[r2SCAN meta-GGA] LiCu₃Ru₂O₆ (C2/m, #12): net spin moment = 0.00 Bohr magnetons per atom
[DFT (PBE)] FeO(OH) (Pna2₁, #33): net spin moment = 0.00 Bohr magnetons per atom
[r2SCAN+U] Fe₅O₄(PO₄)₂ (P1̄, #2): net spin moment = 0.00 Bohr magnetons per atom
[r2SCAN meta-GGA] AgBS₃ (P2₁/c, #14): net spin moment = 0.00 Bohr magnetons per atom
[DFT (PBE)] A15 V₃Au: net spin moment = 0.24 Bohr magnetons per atom
[r2SCAN meta-GGA] LiInO₂ (Fd3̄m, #227): net spin moment = 0.00 Bohr magnetons per atom
[r2SCAN meta-GGA] MnHfS₂ (P6₃/mmc, #194): net spin moment = 0.00 Bohr magnetons per atom
[r2SCAN+rVV10] Tl2PbHgSe4 (I-42m): net spin moment = 0.00 Bohr magnetons per atom
[r2SCAN+rVV10] CsBSe₃ (Cc, #9): net spin moment = 0.00 Bohr magnetons per atom
[DFT (PBE)] Sc₂RuAl (Fm3̄m, #225): net spin moment = 0.00 Bohr magnetons per atom
[r2SCAN meta-GGA] CuAlSi₂N₄ (Pc, #7): net spin moment = 0.00 Bohr magnetons per atom
[DFT (PBE)] Ta₃W₄Al (Imm2, #44): net spin moment = 0.00 Bohr magnetons per atom